With MACE-MPA-0 (machine-learned potential), we obtain for intermetallic Ta₃Ru₂ (#166) an average volume per atom of 16.8 A^3/atom. With LMBJ, we obtain for alpha-B (#166) (biaxial ε∥ = +2.4%, (11-20) plane) a calculated energy gap of 1.56 eV. Experiment gives unstrained B (phase not stated) a band gap of 1.53 eV (298 K). Calculations on KLiCrO4 (I-4) (+1% biaxial strain in the (001) plane) with r²SCAN yield an E_strained − E_unstrained of 0.195 meV/atom and an average in-plane stress (σxx + σyy)/2 (tensile > 0) of 0.265 GPa. With HSE, we obtain for Sn2SSeTe2 (P2) (remark: doubtful: it includes the strain energy of another functional's geometry) an energy relative to the C2 ordering with 100% unlike pairs of 6.124 meV/atom. With rVV10, we obtain for intermetallic AuSnBi (#216) an enthalpy of formation of -0.05 eV atom⁻¹. Calculations on BaGeAs2O8 (C2/m) (-0.8% biaxial strain in the (001) plane) with GGA-PBEsol yield a strong-absorption onset (α = 10 μm⁻¹) of 4.494 eV, a R at 589 nm of 10.79 %, a refractive index n (λ = 589 nm) of 1.978, an imaginary part of the refractive index at 589 nm of 0.000, a refractive index n (λ = 193 nm) of 2.075 and an imaginary part of the refractive index at 193 nm of 0.638. Calculations on intermetallic WIr₄Ag₃ (#139) with GGA-PBEsol yield an enthalpy of formation of 0.32 eV atom⁻¹. Calculations on zircon GdVO₄ with HSEsol yield a net magnetic moment μ of 1.17 μB per atom.